First-principles data

HISS run on hexagonal SrAg4Zn (P-6m2, No. 187) finished: bulk modulus B_0 = 59 GPa
EAM (force field) run on W4Ni3 (P6/mmm) finished: bulk modulus B_0 = 210 GPa
BEEF-vdW run on hexagonal CsCuSe (P63/mmc, No. 194) finished: bulk modulus B_0 = 29 GPa
HSE06 run on MoAs (P63/mmc) finished: bulk modulus B_0 = 209 GPa
MACE-MPA-0 (machine-learned potential) run on In5GaS8 (I-4) finished: bulk modulus B_0 = 41 GPa
HSE06+D3 run on orthorhombic CrBr2 (Cmc21, No. 36) (remark: not the ground state) finished: bulk modulus B_0 = 14 GPa
SevenNet-0 (machine-learned potential) run on rhombohedral Ni2Fe2Co3 (R3m, No. 160) finished: bulk modulus B_0 = 175 GPa
BEEF-vdW run on rhombohedral TaTe2 (R3m, No. 160), under 6 GPa finished: bulk modulus B_0 = 68 GPa
r²SCAN run on tetragonal LaRhGa4Si2 (P4/mmm, No. 123) finished: bulk modulus B_0 = 100 GPa
MACE-MPA-0 (machine-learned potential) run on tetragonal Ti2MnIr2PdAl2 (P-4m2, No. 115) finished: bulk modulus B_0 = 175 GPa
r²SCAN run on tetragonal CdHg4Se2Te3 (I-4m2, No. 119) finished: bulk modulus B_0 = 44 GPa
PET-OMAD-S (machine-learned potential) run on tetragonal Sn2Hg2SeTe3 (I4/mmm, No. 139) finished: bulk modulus B_0 = 49 GPa
MACE-MPA-0 (machine-learned potential) run on orthorhombic Zr3SnN (Cmcm, No. 63) finished: bulk modulus B_0 = 143 GPa
LDA run on tetragonal LiCdBN2 (I-4m2, No. 119) finished: bulk modulus B_0 = 92 GPa
SevenNet-0 (machine-learned potential) run on monoclinic Li2UTe3 (C2/m, No. 12) finished: bulk modulus B_0 = 28 GPa
Stillinger-Weber (force field) run on Cd3HgS3Se (Amm2) finished: bulk modulus B_0 = 61 GPa
PET-OMat-S (machine-learned potential) run on monoclinic Cr3FeCo4 (P2/m, No. 10) finished: bulk modulus B_0 = 200 GPa
PET-OMat-S (machine-learned potential) run on monoclinic GdC2 (C2/c, No. 15) finished: bulk modulus B_0 = 88 GPa
PET-OMAD-S (machine-learned potential) run on orthorhombic MgGa2SiN4 (Pmm2, No. 25) finished: bulk modulus B_0 = 170 GPa
PET-OMat-S (machine-learned potential) run on orthorhombic Pd2PtNiSi4 (Amm2, No. 38) finished: bulk modulus B_0 = 157 GPa
r²SCAN run on tetragonal Ti2FeCu (P4/mmm, No. 123) finished: bulk modulus B_0 = 171 GPa
PET-OMat-S (machine-learned potential) run on tetragonal Mn2FeGaN (P4/mmm, No. 123) (remark: doubtful: it relaxed to a cell whose proportions differ from the given one's by over 8%) finished: bulk modulus B_0 = 114 GPa
PBEsol run on cubic YScZnIn (P-43m, No. 215) finished: bulk modulus B_0 = 71 GPa
r²SCAN run on cubic KTaO3 (Pm-3m, No. 221), relaxed from Pm-3m finished: bulk modulus B_0 = 210 GPa; vs observed: bulk modulus = 235 GPa (cubic perovskite, adiabatic)